Relaxed structures from a DFT study of Cl on C's site at the Si core of the basal 90° Shockley partial in SiC (P63mc)

They can include metastable forms and reference structures, such as a clean host or a free molecule. Learned potentials proposed many of the starting structures, and made any amorphous part.

The defect in the dipole's cell (C447ClSi448, net moment 1 μB), relaxed in r2SCAN:
896
Lattice="19.5304 -20.1947 -1.4829 17.7455 20.1947 1.5496 0 0 12.3107" pbc="T T T"
C 7.015 -2.982 -0.082
Si 5.338 -2.255 -0.096
C 19.118 -17.968 0
Si 20.912 -17.345 -0.013
C 15.701 -15.421 0.019
C 20.993 -15.449 0.005
Si 17.472 -14.8 0.015
Si 22.783 -14.826 0.005
C 17.506 -12.905 0.026
C 22.82 -12.919 0.025
Si 15.742 -12.276 0.03
Si 21.046 -12.286 0.026
Si 26.392 -12.314 0.044
C 10.43 -10.42 0.03
C 15.739 -10.395 0.039
C 21.055 -10.39 0.038
C 26.403 -10.395 0.047
Si 13.965 -9.78 0.041
Si 19.274 -9.76 0.041
Si 24.622 -9.749 0.042
C 8.649 -7.955 0.006
C 24.619 -7.828 0.049
Si 10.421 -7.36 0.039
C 31.824 -5.318 0.046
Si 6.937 -4.855 -0.031
Si 28.226 -4.62 0.048
C 33.754 -2.814 0.029
C 28.218 -2.634 0.044
Si 31.99 -2.142 0.034
C 13.942 -7.901 0.052
C 19.251 -7.862 0.053
C 29.979 -7.825 0.054
Si 15.695 -7.26 0.057
Si 21.021 -7.232 0.052
Si 26.405 -7.186 0.05
C 10.412 -5.511 0.06
C 15.642 -5.375 0.075
C 20.966 -5.338 0.061
C 26.391 -5.245 0.052
Si 12.138 -4.821 0.079
Si 17.388 -4.728 0.071
Si 22.733 -4.698 0.057
C 12.082 -2.935 0.123
C 17.269 -2.835 0.085
C 22.609 -2.8 0.061
Si 26.326 -2.444 0.052
Si 15.472 -2.218 0.104
Si 20.772 -2.185 0.069
C 15.239 -0.333 0.129
C 20.536 -0.298 0.072
Cl 25.678 -0.23 0.056
Si 18.733 0.327 0.086
Si 10.319 -2.409 0.152
Si 13.416 0.279 0.184
C 9.894 -0.575 0.448
C 8.309 -0.56 1.102
Si 7.891 -2.393 1.443
C 2.94 -0.318 1.433
Si 4.765 0.293 1.377
C 4.944 2.184 1.44
Si 6.781 2.768 1.442
Si 18.257 -17.332 1.542
C 23.664 -15.47 1.539
Si 20.118 -14.811 1.547
Si 7.769 -7.354 1.539
C 7.781 -5.498 1.522
C 4.444 -2.877 1.455
Si 2.721 -2.214 1.466
Si 36.701 0.334 1.544
C 6.824 4.678 1.496
Si 10.434 10.439 1.543
C 15.804 12.31 1.538
C 21.103 12.282 1.537
Si 17.589 12.933 1.534
Si 22.874 12.885 1.537
Si 12.25 12.976 1.536
C 17.651 14.824 1.519
C 22.912 14.761 1.516
Si 14.112 15.487 1.523
Si 19.441 15.452 1.511
C 19.564 17.348 1.484
Si 17.822 17.996 1.495
C 18.338 -15.439 1.551
Si 14.846 -14.771 1.561
C 14.865 -12.889 1.568
C 20.157 -12.911 1.562
C 25.493 -12.943 1.576
Si 13.096 -12.274 1.57
Si 18.388 -12.282 1.567
Si 23.716 -12.295 1.568
C 13.091 -10.406 1.577
C 18.392 -10.392 1.578
C 23.728 -10.387 1.579
Si 11.315 -9.811 1.572
Si 16.615 -9.765 1.581
Si 21.944 -9.756 1.579
Si 27.295 -9.748 1.589
C 11.303 -7.948 1.578
C 16.588 -7.875 1.594
C 21.928 -7.851 1.589
C 27.301 -7.817 1.59
Si 13.054 -7.3 1.593
Si 18.351 -7.243 1.594
Si 23.706 -7.217 1.591
Si 29.09 -7.177 1.595
C 13.018 -5.426 1.614
C 18.292 -5.354 1.606
C 23.661 -5.314 1.596
C 29.108 -5.243 1.595
Si 9.543 -4.92 1.601
Si 14.749 -4.753 1.618
Si 20.049 -4.714 1.603
Si 25.44 -4.679 1.617
Si 30.944 -4.658 1.586
C 14.646 -2.86 1.643
C 19.923 -2.82 1.609
C 25.358 -2.764 1.601
C 31.019 -2.762 1.577
Si 18.111 -2.2 1.623
Si 23.464 -2.161 1.596
Si 34.685 -2.183 1.565
Si 29.243 -2.027 1.596
C 17.894 -0.315 1.631
C 23.138 -0.278 1.623
C 34.906 -0.29 1.559
C 29.697 -0.187 1.552
Si 21.338 0.343 1.633
Si 31.455 0.385 1.556
C 10.506 2.085 1.644
C 15.925 2.204 1.629
C 21.228 2.235 1.604
C 31.608 2.279 1.567
C 26.456 2.366 1.618
Si 12.298 2.771 1.637
Si 17.686 2.842 1.613
Si 22.964 2.901 1.614
Si 33.376 2.884 1.562
Si 28.196 3.03 1.578
C 12.234 4.674 1.596
C 17.608 4.729 1.591
C 22.914 4.77 1.584
C 28.186 4.875 1.577
Si 8.629 5.289 1.559
Si 14.017 5.334 1.591
Si 19.372 5.369 1.584
Si 24.671 5.416 1.577
Si 29.959 5.451 1.575
C 8.639 7.222 1.553
C 13.992 7.241 1.571
C 19.337 7.26 1.57
C 24.645 7.289 1.57
C 29.959 7.321 1.579
Si 12.205 7.866 1.566
Si 17.557 7.882 1.569
Si 22.872 7.89 1.569
Si 28.182 7.916 1.578
C 12.209 9.779 1.551
C 17.552 9.772 1.554
C 22.859 9.763 1.558
Si 15.778 10.409 1.551
Si 21.091 10.396 1.553
Si 26.399 10.376 1.566
C 9.558 -3.089 1.663
Si 12.863 -2.261 1.67
Si 16.085 0.311 1.657
C 12.569 -0.377 1.751
Si 10.7 0.185 1.887
Si 26.913 0.591 1.982
Si 7.493 0.206 2.751
C 5.624 -0.36 2.886
Si 6.938 -4.855 3.047
C 7.015 -2.981 2.995
Si 5.338 -2.255 2.982
Si 2.084 0.321 2.983
C 7.687 2.105 2.971
C 2.251 2.214 3.003
Si 4.062 2.827 2.989
Si 5.934 5.333 3.037
Si 22.075 15.421 3.047
C 16.909 17.362 3.04
C 19.117 -17.968 3.077
Si 20.911 -17.345 3.065
C 15.701 -15.421 3.097
C 20.992 -15.449 3.082
Si 17.471 -14.8 3.094
Si 22.782 -14.826 3.082
C 17.506 -12.906 3.104
C 22.82 -12.919 3.102
Si 15.741 -12.275 3.109
Si 21.046 -12.286 3.104
Si 26.392 -12.314 3.122
C 10.43 -10.419 3.108
C 15.739 -10.395 3.118
C 21.055 -10.39 3.116
C 26.402 -10.394 3.125
Si 13.964 -9.78 3.118
Si 19.274 -9.76 3.119
Si 24.622 -9.748 3.121
C 8.649 -7.955 3.083
C 13.941 -7.901 3.13
C 19.251 -7.862 3.13
C 24.619 -7.83 3.127
C 29.979 -7.825 3.134
Si 10.421 -7.36 3.116
Si 15.695 -7.26 3.135
Si 21.021 -7.231 3.13
Si 26.405 -7.182 3.132
C 10.412 -5.511 3.138
C 20.965 -5.338 3.139
C 26.391 -5.261 3.137
C 31.823 -5.317 3.126
Si 17.388 -4.728 3.149
Si 22.733 -4.695 3.14
Si 28.19 -4.567 3.13
C 22.614 -2.799 3.136
C 33.752 -2.812 3.107
C 28.179 -2.588 3.121
Si 20.776 -2.187 3.149
Si 31.986 -2.141 3.115
C 32.269 -0.259 3.106
Si 34.057 0.35 3.099
Si 28.924 0.566 3.104
C 34.222 2.242 3.1
C 23.857 2.266 3.13
C 29.05 2.428 3.118
Si 9.543 2.693 3.136
Si 20.337 2.859 3.145
Si 25.571 2.967 3.141
Si 30.798 2.957 3.112
C 9.528 4.628 3.115
C 14.93 4.712 3.135
C 20.268 4.742 3.125
C 25.546 4.828 3.121
C 30.83 4.829 3.112
Si 11.319 5.299 3.126
Si 16.704 5.357 3.127
Si 22.025 5.388 3.124
Si 27.306 5.462 3.119
C 11.312 7.222 3.106
C 16.67 7.254 3.11
C 21.994 7.27 3.11
C 27.296 7.323 3.117
Si 9.533 7.867 3.092
Si 14.884 7.875 3.108
Si 20.219 7.886 3.107
Si 25.522 7.906 3.111
C 9.54 9.791 3.082
C 14.884 9.774 3.093
C 20.208 9.768 3.094
C 25.512 9.768 3.104
Si 13.108 10.418 3.088
Si 18.44 10.405 3.091
Si 23.74 10.383 3.096
C 13.131 12.329 3.078
C 18.461 12.3 3.075
C 23.741 12.256 3.08
Si 14.926 12.946 3.075
Si 20.238 12.918 3.072
C 14.985 14.84 3.064
C 20.294 14.806 3.053
Si 16.787 15.466 3.056
C 15.642 -5.375 3.152
Si 12.138 -4.821 3.157
C 12.082 -2.935 3.201
C 17.269 -2.835 3.163
Si 10.319 -2.409 3.23
Si 15.473 -2.218 3.182
Si 26.232 -2.067 3.151
C 15.24 -0.333 3.207
C 20.523 -0.306 3.161
C 25.777 -0.237 3.183
Si 18.731 0.325 3.168
Si 24.016 0.379 3.152
C 13.237 2.172 3.187
C 18.587 2.218 3.152
Si 15.009 2.821 3.166
Si 13.416 0.279 3.262
C 9.894 -0.575 3.526
C 8.309 -0.56 4.18
C 4.444 -2.877 4.533
Si 7.892 -2.393 4.521
Si 2.721 -2.214 4.543
C 2.941 -0.318 4.511
Si 4.765 0.293 4.455
C 4.945 2.184 4.518
Si 6.781 2.768 4.52
Si 18.258 -17.332 4.62
C 23.663 -15.47 4.617
C 18.339 -15.439 4.629
Si 14.839 -14.779 4.638
Si 20.118 -14.811 4.625
C 14.862 -12.894 4.645
C 20.157 -12.911 4.64
Si 13.095 -12.274 4.647
Si 18.388 -12.282 4.644
Si 23.716 -12.294 4.646
Si 11.315 -9.81 4.65
Si 7.769 -7.354 4.617
C 7.782 -5.497 4.6
Si 34.683 -2.182 4.643
C 34.9 -0.29 4.636
Si 36.698 0.334 4.621
Si 31.436 0.388 4.647
C 31.607 2.279 4.649
Si 33.375 2.883 4.643
C 6.824 4.678 4.574
Si 8.629 5.289 4.637
C 8.639 7.221 4.63
C 13.992 7.242 4.649
C 19.337 7.26 4.648
Si 12.205 7.866 4.643
Si 17.557 7.882 4.646
Si 22.87 7.894 4.647
C 12.209 9.78 4.629
C 17.552 9.772 4.632
C 22.857 9.766 4.636
Si 10.434 10.439 4.622
Si 15.778 10.409 4.629
Si 21.091 10.397 4.631
Si 26.399 10.376 4.644
C 15.804 12.31 4.616
C 21.102 12.283 4.614
Si 17.589 12.933 4.612
Si 22.874 12.885 4.614
Si 12.249 12.977 4.616
C 17.651 14.824 4.597
C 22.912 14.762 4.593
Si 14.11 15.488 4.602
Si 19.441 15.452 4.589
C 19.564 17.348 4.562
Si 17.822 17.997 4.573
C 18.022 19.892 4.561
C 25.492 -12.943 4.654
C 13.09 -10.407 4.654
C 18.392 -10.392 4.656
C 23.728 -10.388 4.656
Si 16.615 -9.765 4.659
Si 21.944 -9.755 4.657
Si 27.296 -9.746 4.667
C 11.303 -7.947 4.656
C 16.588 -7.874 4.671
C 21.929 -7.85 4.666
C 27.301 -7.818 4.668
Si 13.053 -7.3 4.67
Si 18.351 -7.243 4.672
Si 23.707 -7.21 4.668
Si 29.085 -7.165 4.67
C 13.018 -5.426 4.692
C 18.292 -5.355 4.684
C 23.663 -5.312 4.673
C 29.098 -5.229 4.667
Si 9.543 -4.92 4.678
Si 14.749 -4.753 4.696
Si 20.049 -4.714 4.681
Si 30.934 -4.651 4.662
Si 25.444 -4.646 4.675
C 9.558 -3.089 4.741
C 14.646 -2.86 4.721
C 19.925 -2.822 4.688
C 25.341 -2.755 4.669
C 31.01 -2.755 4.654
Si 12.863 -2.261 4.748
Si 18.114 -2.201 4.7
Si 23.476 -2.149 4.677
Si 29.219 -2.025 4.66
C 17.893 -0.316 4.711
C 23.159 -0.278 4.67
C 29.657 -0.179 4.654
Si 16.086 0.31 4.736
Si 21.379 0.34 4.686
C 10.506 2.085 4.721
C 15.925 2.204 4.707
C 21.233 2.233 4.677
C 26.43 2.379 4.669
Si 12.297 2.771 4.715
Si 17.686 2.841 4.691
Si 22.976 2.88 4.673
Si 28.175 3.01 4.658
C 12.234 4.674 4.673
C 17.608 4.729 4.668
C 22.916 4.763 4.659
C 28.182 4.865 4.653
Si 14.017 5.334 4.669
Si 19.372 5.369 4.662
Si 24.664 5.429 4.658
Si 29.954 5.447 4.653
C 24.642 7.299 4.65
C 29.958 7.319 4.657
Si 28.182 7.917 4.656
C 12.569 -0.378 4.829
Si 26.612 0.505 4.764
Si 10.699 0.185 4.964
Si 7.493 0.206 5.829
C 5.625 -0.36 5.964
C 7.687 2.105 6.048
Si 20.911 -17.345 6.142
Si 6.938 -4.855 6.125
C 7.015 -2.982 6.073
Si 5.338 -2.254 6.059
Si 2.083 0.321 6.061
C 2.251 2.214 6.08
Si 4.062 2.827 6.066
Si 5.934 5.333 6.114
Si 20.238 12.918 6.15
C 14.984 14.841 6.142
C 20.295 14.807 6.131
Si 22.075 15.421 6.124
Si 16.787 15.467 6.134
C 16.908 17.363 6.117
C 19.117 -17.968 6.155
C 15.701 -15.422 6.174
C 20.992 -15.45 6.16
Si 17.471 -14.8 6.17
Si 22.782 -14.826 6.16
C 17.506 -12.906 6.181
C 22.82 -12.92 6.18
Si 15.741 -12.276 6.185
Si 21.046 -12.286 6.181
Si 26.392 -12.313 6.199
C 10.43 -10.419 6.186
C 15.739 -10.395 6.195
C 21.055 -10.39 6.193
C 26.402 -10.395 6.202
Si 13.964 -9.781 6.196
Si 19.274 -9.76 6.196
Si 24.622 -9.747 6.198
C 8.649 -7.955 6.162
C 13.941 -7.901 6.207
C 19.251 -7.863 6.208
C 24.619 -7.829 6.204
C 29.977 -7.821 6.209
Si 10.421 -7.36 6.194
Si 15.695 -7.26 6.212
Si 21.022 -7.231 6.207
Si 26.404 -7.175 6.206
C 10.412 -5.511 6.216
C 15.642 -5.376 6.23
C 20.966 -5.339 6.216
C 26.387 -5.254 6.207
C 31.82 -5.315 6.201
Si 12.138 -4.821 6.235
Si 17.388 -4.728 6.227
Si 22.734 -4.691 6.213
Si 28.184 -4.558 6.204
C 17.269 -2.836 6.24
C 22.611 -2.798 6.216
C 33.749 -2.811 6.184
C 28.17 -2.581 6.199
Si 20.782 -2.184 6.224
Si 26.203 -2.061 6.209
Si 31.98 -2.143 6.19
C 20.542 -0.302 6.226
C 32.262 -0.261 6.183
C 25.707 -0.242 6.216
Si 18.743 0.325 6.241
Si 23.979 0.366 6.216
Si 34.053 0.35 6.176
Si 28.751 0.531 6.183
C 18.59 2.218 6.228
C 34.224 2.242 6.178
C 23.851 2.261 6.208
C 29.011 2.392 6.191
Si 9.543 2.693 6.214
Si 15.008 2.821 6.243
Si 20.343 2.855 6.216
Si 30.77 2.934 6.187
Si 25.568 2.962 6.202
C 9.528 4.628 6.193
C 14.93 4.712 6.212
C 20.269 4.74 6.202
C 25.544 4.828 6.196
C 30.818 4.813 6.19
Si 11.319 5.299 6.204
Si 16.703 5.357 6.204
Si 22.026 5.384 6.197
Si 27.304 5.46 6.193
C 11.312 7.222 6.184
C 16.67 7.254 6.187
C 21.994 7.268 6.187
C 27.296 7.323 6.194
Si 9.533 7.867 6.17
Si 14.884 7.875 6.185
Si 20.219 7.885 6.184
Si 25.522 7.909 6.189
C 9.54 9.79 6.16
C 14.884 9.774 6.17
C 20.208 9.768 6.172
C 25.512 9.77 6.183
Si 13.108 10.419 6.166
Si 18.44 10.405 6.168
Si 23.74 10.384 6.173
C 13.132 12.33 6.156
C 18.461 12.3 6.153
C 23.741 12.257 6.158
Si 14.926 12.947 6.153
C 12.082 -2.935 6.278
Si 10.319 -2.409 6.307
Si 15.473 -2.219 6.26
C 15.238 -0.334 6.284
Si 13.415 0.279 6.339
C 13.237 2.172 6.265
C 9.894 -0.575 6.604
C 8.309 -0.56 7.258
Si 4.765 0.293 7.533
C 4.444 -2.877 7.611
Si 7.891 -2.393 7.598
Si 2.721 -2.214 7.621
C 2.941 -0.318 7.588
C 4.944 2.184 7.596
Si 6.781 2.768 7.598
C 19.564 17.349 7.64
C 18.021 19.892 7.637
Si 18.257 -17.332 7.697
C 23.664 -15.47 7.694
C 18.338 -15.439 7.707
Si 14.846 -14.772 7.715
Si 20.118 -14.811 7.703
C 14.865 -12.889 7.723
C 20.157 -12.911 7.718
C 25.492 -12.943 7.731
Si 13.096 -12.274 7.724
Si 18.388 -12.282 7.722
Si 23.716 -12.294 7.723
C 13.091 -10.406 7.732
C 18.392 -10.392 7.733
C 23.728 -10.388 7.734
Si 11.315 -9.811 7.728
Si 16.615 -9.765 7.736
Si 21.944 -9.755 7.734
Si 27.296 -9.747 7.743
C 11.303 -7.948 7.734
C 16.588 -7.875 7.749
C 21.929 -7.85 7.744
C 27.301 -7.818 7.743
Si 7.769 -7.354 7.694
Si 13.053 -7.3 7.748
Si 18.351 -7.243 7.749
Si 23.707 -7.21 7.743
Si 29.085 -7.165 7.745
C 7.782 -5.497 7.678
C 23.663 -5.312 7.749
C 29.098 -5.229 7.742
Si 30.934 -4.651 7.738
Si 25.444 -4.646 7.742
C 31.009 -2.755 7.731
Si 34.683 -2.182 7.719
Si 29.218 -2.024 7.731
C 34.9 -0.29 7.711
C 29.655 -0.179 7.715
Si 36.698 0.334 7.697
Si 31.434 0.388 7.72
Si 26.61 0.505 7.674
C 31.607 2.279 7.722
C 26.428 2.381 7.735
Si 22.976 2.88 7.742
Si 33.375 2.883 7.717
Si 28.174 3.009 7.728
C 6.824 4.678 7.651
C 17.608 4.729 7.745
C 22.915 4.763 7.737
C 28.182 4.865 7.731
Si 8.628 5.289 7.714
Si 14.017 5.334 7.747
Si 19.372 5.369 7.737
Si 24.664 5.429 7.732
Si 29.954 5.447 7.73
C 8.639 7.221 7.708
C 13.991 7.242 7.727
C 19.337 7.26 7.725
C 24.642 7.299 7.728
C 29.957 7.319 7.734
Si 12.205 7.867 7.721
Si 17.557 7.882 7.724
Si 22.87 7.895 7.723
Si 28.182 7.917 7.733
C 12.209 9.78 7.706
C 17.552 9.772 7.71
C 22.857 9.766 7.713
Si 10.433 10.442 7.698
Si 15.779 10.409 7.707
Si 21.091 10.397 7.708
Si 26.399 10.376 7.722
C 15.804 12.31 7.693
C 21.102 12.283 7.692
Si 17.589 12.933 7.69
Si 22.874 12.885 7.692
Si 12.248 12.979 7.692
C 17.651 14.824 7.674
C 22.912 14.762 7.671
Si 14.108 15.489 7.679
Si 19.442 15.452 7.666
Si 17.821 17.997 7.651
C 13.018 -5.426 7.77
C 18.292 -5.355 7.762
Si 9.543 -4.92 7.756
Si 14.749 -4.753 7.773
Si 20.049 -4.715 7.756
C 9.558 -3.089 7.818
C 14.646 -2.86 7.798
C 19.925 -2.822 7.763
C 25.34 -2.755 7.75
Si 12.863 -2.261 7.826
Si 18.113 -2.201 7.777
Si 23.475 -2.148 7.753
C 17.892 -0.316 7.782
C 23.157 -0.278 7.764
Si 16.086 0.31 7.81
Si 21.378 0.34 7.762
C 10.506 2.085 7.799
C 15.925 2.204 7.784
C 21.232 2.233 7.756
Si 12.297 2.771 7.793
Si 17.686 2.841 7.765
C 12.234 4.674 7.751
C 12.569 -0.378 7.907
Si 10.699 0.185 8.042
Si 7.493 0.206 8.906
C 5.625 -0.36 9.041
Si 5.338 -2.255 9.137
Si 2.084 0.321 9.138
C 7.687 2.105 9.126
Si 4.062 2.827 9.144
C 19.118 -17.968 9.232
Si 20.912 -17.345 9.22
C 20.993 -15.449 9.237
Si 17.472 -14.8 9.249
Si 22.783 -14.826 9.237
C 8.649 -7.956 9.239
Si 6.938 -4.855 9.202
C 7.015 -2.982 9.151
C 25.769 -0.238 9.25
C 2.251 2.214 9.158
Si 5.934 5.333 9.192
Si 9.533 7.867 9.247
C 9.54 9.79 9.236
C 14.884 9.774 9.248
C 20.208 9.768 9.249
Si 13.108 10.419 9.243
Si 18.44 10.405 9.246
C 13.132 12.33 9.231
C 18.461 12.3 9.231
C 23.741 12.256 9.236
Si 14.926 12.947 9.23
Si 20.238 12.918 9.228
C 14.984 14.841 9.218
C 20.295 14.806 9.209
Si 22.075 15.421 9.202
Si 16.787 15.467 9.211
C 16.908 17.363 9.194
C 15.701 -15.421 9.253
C 17.506 -12.906 9.259
C 22.82 -12.919 9.258
Si 15.741 -12.276 9.264
Si 21.046 -12.286 9.259
Si 26.392 -12.314 9.277
C 10.43 -10.42 9.264
C 15.739 -10.395 9.274
C 21.055 -10.39 9.271
C 26.402 -10.394 9.279
Si 13.965 -9.78 9.273
Si 19.274 -9.76 9.274
Si 24.622 -9.748 9.275
C 13.942 -7.901 9.285
C 19.251 -7.862 9.286
C 24.619 -7.83 9.281
C 29.979 -7.825 9.283
Si 10.421 -7.36 9.272
Si 15.695 -7.26 9.29
Si 21.021 -7.232 9.284
Si 26.405 -7.182 9.279
C 10.412 -5.511 9.293
C 15.642 -5.375 9.308
C 20.965 -5.338 9.293
C 26.39 -5.261 9.278
C 31.823 -5.317 9.276
Si 12.138 -4.821 9.312
Si 17.388 -4.728 9.304
Si 22.732 -4.695 9.286
Si 28.19 -4.566 9.278
C 17.27 -2.835 9.317
C 22.613 -2.799 9.296
C 33.751 -2.812 9.261
C 28.178 -2.587 9.277
Si 15.473 -2.218 9.337
Si 20.776 -2.187 9.3
Si 26.23 -2.067 9.266
Si 31.985 -2.141 9.263
C 20.522 -0.306 9.293
C 32.268 -0.26 9.259
Si 18.73 0.325 9.313
Si 34.056 0.35 9.252
Si 24.013 0.379 9.28
Si 28.912 0.565 9.266
C 13.237 2.172 9.342
C 18.587 2.218 9.305
C 34.222 2.242 9.255
C 23.856 2.267 9.287
C 29.048 2.427 9.263
Si 9.543 2.693 9.292
Si 15.009 2.821 9.32
Si 20.337 2.859 9.287
Si 25.57 2.969 9.262
Si 30.796 2.955 9.262
C 9.528 4.628 9.271
C 14.93 4.712 9.29
C 20.268 4.742 9.278
C 25.545 4.83 9.271
C 30.829 4.828 9.267
Si 11.319 5.299 9.282
Si 16.704 5.357 9.282
Si 22.025 5.388 9.27
Si 27.306 5.462 9.268
C 11.312 7.222 9.261
C 16.67 7.254 9.265
C 21.994 7.27 9.264
C 27.296 7.324 9.271
Si 14.884 7.875 9.263
Si 20.219 7.886 9.262
Si 25.522 7.906 9.268
C 25.512 9.768 9.261
Si 23.74 10.383 9.251
C 12.082 -2.935 9.356
Si 10.319 -2.409 9.385
C 15.24 -0.333 9.362
Si 13.416 0.279 9.417
C 9.894 -0.575 9.681
C 8.309 -0.56 10.335
Si 26.915 0.594 10.439
Si 4.765 0.293 10.61
C 4.444 -2.877 10.688
Si 7.891 -2.393 10.676
Si 2.721 -2.214 10.698
C 2.94 -0.318 10.666
C 4.944 2.184 10.673
Si 6.781 2.768 10.675
C 6.824 4.678 10.729
C 22.912 14.761 10.749
Si 19.441 15.452 10.744
C 19.564 17.348 10.717
Si 17.822 17.996 10.728
C 18.022 19.892 10.714
Si 18.26 -17.331 10.775
C 23.663 -15.47 10.772
C 18.34 -15.439 10.784
Si 14.84 -14.78 10.793
Si 20.119 -14.811 10.78
C 14.862 -12.894 10.801
C 20.158 -12.911 10.795
C 25.493 -12.943 10.809
Si 13.096 -12.272 10.803
Si 18.388 -12.282 10.799
Si 23.716 -12.295 10.801
C 13.091 -10.406 10.81
C 18.392 -10.392 10.811
C 23.728 -10.387 10.811
Si 11.315 -9.81 10.805
Si 16.615 -9.764 10.814
Si 21.944 -9.756 10.812
Si 27.295 -9.748 10.821
C 11.303 -7.948 10.812
C 16.589 -7.874 10.827
C 21.928 -7.851 10.822
C 27.301 -7.817 10.821
Si 7.769 -7.354 10.772
Si 13.054 -7.3 10.825
Si 18.351 -7.243 10.827
Si 23.706 -7.217 10.82
Si 29.09 -7.177 10.82
C 7.781 -5.498 10.755
C 13.018 -5.426 10.847
C 18.292 -5.354 10.84
C 23.661 -5.315 10.825
C 29.108 -5.243 10.813
Si 9.543 -4.92 10.834
Si 20.049 -4.714 10.835
Si 25.44 -4.679 10.8
Si 30.944 -4.658 10.814
C 19.923 -2.82 10.842
C 25.357 -2.764 10.818
C 31.019 -2.763 10.807
Si 23.463 -2.161 10.834
Si 34.685 -2.183 10.796
Si 29.244 -2.027 10.794
C 23.134 -0.279 10.811
C 34.906 -0.29 10.787
C 29.697 -0.187 10.817
Si 21.336 0.343 10.816
Si 36.701 0.334 10.774
Si 31.454 0.385 10.81
C 21.227 2.235 10.829
C 31.608 2.279 10.803
C 26.455 2.37 10.784
Si 17.686 2.842 10.843
Si 22.963 2.901 10.802
Si 33.376 2.884 10.798
Si 28.196 3.031 10.806
C 12.234 4.674 10.829
C 17.608 4.729 10.823
C 22.914 4.77 10.812
C 28.186 4.875 10.808
Si 8.629 5.289 10.792
Si 14.017 5.334 10.824
Si 19.372 5.369 10.816
Si 24.67 5.416 10.814
Si 29.959 5.452 10.808
C 8.639 7.221 10.786
C 13.992 7.241 10.804
C 19.337 7.26 10.803
C 24.645 7.289 10.81
C 29.959 7.321 10.813
Si 12.205 7.866 10.798
Si 17.557 7.882 10.801
Si 22.871 7.89 10.802
Si 28.182 7.915 10.811
C 12.209 9.78 10.783
C 17.552 9.772 10.787
C 22.859 9.763 10.791
Si 10.434 10.439 10.774
Si 15.778 10.409 10.784
Si 21.091 10.396 10.786
Si 26.399 10.376 10.8
C 15.804 12.31 10.77
C 21.103 12.282 10.77
Si 17.589 12.933 10.767
Si 22.874 12.885 10.77
Si 12.249 12.977 10.768
C 17.651 14.824 10.752
Si 14.11 15.488 10.755
Si 14.749 -4.753 10.851
C 9.558 -3.089 10.896
C 14.646 -2.86 10.876
Si 12.863 -2.261 10.903
Si 18.111 -2.2 10.855
C 17.894 -0.315 10.862
Si 16.085 0.311 10.889
C 10.506 2.085 10.877
C 15.925 2.204 10.862
Si 12.297 2.771 10.87
C 12.569 -0.377 10.984
Si 10.7 0.185 11.119
Si 7.493 0.206 11.984
C 5.624 -0.36 12.119
Si 2.083 0.321 12.216
C 7.687 2.105 12.204
C 2.251 2.214 12.235
Si 4.062 2.827 12.222
C 32.291 -0.263 12.338
Si 34.069 0.349 12.331
Si 28.768 0.505 12.34
C 34.226 2.242 12.333
C 29.007 2.384 12.346
Si 30.772 2.93 12.342
C 9.529 4.628 12.348
C 30.818 4.812 12.345
Si 5.934 5.333 12.27
Si 27.306 5.456 12.349
C 11.312 7.222 12.339
C 16.67 7.254 12.343
C 21.993 7.268 12.342
C 27.294 7.319 12.349
Si 9.533 7.867 12.325
Si 14.884 7.875 12.341
Si 20.218 7.886 12.34
Si 25.522 7.907 12.344
C 9.54 9.791 12.314
C 14.884 9.774 12.325
C 20.209 9.768 12.327
C 25.512 9.768 12.338
Si 13.108 10.418 12.321
Si 18.44 10.405 12.324
Si 23.74 10.383 12.329
C 13.131 12.329 12.309
C 18.461 12.299 12.308
C 23.741 12.256 12.313
Si 14.926 12.946 12.307
Si 20.238 12.918 12.305
C 14.984 14.84 12.295
C 20.294 14.806 12.286
Si 22.075 15.421 12.28
Si 16.787 15.466 12.289
C 16.909 17.362 12.272
Si 23.677 0.471 12.37
C 13.237 2.172 12.42
C 18.588 2.219 12.384
C 23.831 2.289 12.363
Si 9.543 2.693 12.369
Si 15.009 2.821 12.398
Si 20.337 2.859 12.371
Si 25.603 2.905 12.357
C 14.931 4.712 12.368
C 20.268 4.741 12.357
C 25.553 4.784 12.351
Si 11.319 5.299 12.359
Si 16.704 5.357 12.36
Si 22.024 5.387 12.352
C 18.022 19.892 13.793
